Computed values

Formula, Symmetry, Case, Method, Remark, Result
Zr2PtN, Cmcm, -, DFT (r2SCAN), -, formation energy -1.5 eV/atom
AsSBr, Ama2, -, HSE06+D3, -, formation energy -0.2 eV/atom
BiPoI, P-3m1, -, r2SCAN with spin-orbit coupling, -, inversion energy by r2SCAN (negative if inverted) -0.28 eV
paraelectric SbSI, -, -, r2SCAN+rVV10, -, electron effective mass 0.39 m_e
Cs3K9O4I4, P4/mmm, -, r2SCAN+rVV10, -, formation energy -1.4 eV/atom
Nb2BN, Cmcm, -, "r2SCAN, from the optical spectrum", -, plasma energy of the free electrons 4.80 eV
Cs2Zr3Se6, Cm, -, r2SCAN+rVV10, -, volume 30 Å³/atom
Li3Zn2Si2, P3m1, -, r2SCAN+rVV10, -, magnetic moment 0.0 μB/atom
NaLaSe2, I41/amd, temperature: 300, "Boltzmann equation in PET-MAD, on a structure that the potential relaxed and DFT didn't", -, share of the lattice thermal conductivity that is tunnelling between modes at 300 K by the Boltzmann equation in a learned potential 4 %; share of the heat-carrying phonons' scattering that is by four-phonon collisions at 300 K by the Boltzmann equation in a learned potential 17 %; free path beyond which half of the heat is carried at 300 K by the Boltzmann equation in a learned potential 52.6 nm
Ba2PtO, I4/mcm, -, hybrid DFT (HSE06), -, magnetic moment 0.0 μB/atom
LiInO2, I41/amd, -, "a calculation of effective masses (r2SCAN on HSE06's structure, without spin-orbit coupling)", -, "hole mass in the lightest direction 0.89 mₑ; hole mass in the heaviest direction 44.08 mₑ; holes' distance to the next band at their edge 0.20 eV; electrons' least distance to the next band, among the states near their edge 3.45 eV; holes' least distance to the next band, among the states near their edge 0.00 eV"
LiPbSeBr, P4/nmm, -, DFT (r2SCAN), or more, hole mass in the heaviest direction 50 mₑ